formula & space group & system & theory & ⟨δ⟩ relative to Ru metal [mm/s] \\
\hline
Ti$_{4}$Ru$_{3}$Cu & Pmmm & 99Ru Mössbauer resonance & r2SCAN & 0.09 \\
Ru$_{5}$PdAl$_{6}$ & Immm & 99Ru Mössbauer resonance & r2SCAN & -0.43 \\
C$_{15}$H$_{5}$NO$_{9}$Ru$_{3}$S & P$\bar{1}$ & 99Ru Mössbauer resonance & r2SCAN+rVV10 & -0.06 \\
Dy3Ru4Si12 & Cmce & 99Ru Mössbauer spectrum & r2SCAN & -0.28 \\
Ru$_{2}$Si & C2/m & 99Ru Mössbauer resonance & r2SCAN & -0.21 \\
Y$_{4}$Ru$_{3}$Pt & P4/mmm & 99Ru Mössbauer resonance & r2SCAN & -0.22 \\
Sc$_{4}$Ru$_{3}$Ga & R$\bar{3}$m & 99Ru Mössbauer resonance & r2SCAN & -0.08 \\
Ta$_{2}$Ru$_{3}$Pd$_{3}$ & Pmmm & 99Ru Mössbauer resonance & r2SCAN & -0.11 \\
Sc$_{2}$ZrRu$_{3}$ & P$\bar{3}$m1 & 99Ru Mössbauer resonance & r2SCAN & -0.10 \\
Nb$_{2}$Ru$_{3}$Al & Cmmm & 99Ru Mössbauer resonance & r2SCAN & -0.15 \\
V$_{5}$Ru$_{6}$Ir & Immm & 99Ru Mössbauer resonance & r2SCAN & 0.03 \\
Sr$_{4}$La$_{2}$MgRu$_{2}$O$_{12}$ & P4/nmm & 99Ru Mössbauer resonance & r2SCAN & -0.28 \\
V2Ru3Pt & I41/amd & 99Ru Mössbauer spectrum & r2SCAN & 0.00 \\
Ho5Ru19P12 & P-62m & 99Ru Mössbauer spectrum & r2SCAN & -0.38 \\
Ta$_{3}$FeRu$_{4}$ & Pmmm & 99Ru Mössbauer resonance & r2SCAN & -0.06 \\
Ti$_{4}$Ru$_{3}$Pd & Pmmm & 99Ru Mössbauer resonance & r2SCAN & 0.03 \\
Nb$_{4}$Ru$_{5}$Ir$_{4}$ & I4/m & 99Ru Mössbauer resonance & r2SCAN & 0.01 \\
TaRu$_{3}$ & I4/mmm & 99Ru Mössbauer resonance & r2SCAN & 0.02 \\
Ti2Ru5SiB2 & P4/mbm & 99Ru Mössbauer spectrum & r2SCAN & -0.19 \\
VRu$_{3}$P$_{2}$ & Pmc2$_{1}$ & 99Ru Mössbauer resonance & r2SCAN & -0.40 \\
Zr$_{2}$Ru$_{3}$Al & P4/mmm & 99Ru Mössbauer resonance & r2SCAN & -0.20 \\
Y4Ru3Au & P4/mmm & 99Ru Mössbauer spectrum & r2SCAN & -0.18 \\
Sc2Ru5GeB2 & P4/mbm & 99Ru Mössbauer spectrum & r2SCAN & -0.27 \\
Hf$_{4}$Ru$_{7}$Si$_{6}$ & Im$\bar{3}$m & 99Ru Mössbauer resonance & r2SCAN & -0.18 \\